TiWC2 (R-3m), neutral C vacancy | r2SCAN with the RPA's correction | energy of a vacancy of the most electronegative element with the RPA's correction: 0.57 eV
rhombohedral YHfN2 (R-3m, rhombohedral), neutral V_N center | r2SCAN with the RPA's correction | energy of a vacancy of the most electronegative element with the RPA's correction: 4.25 eV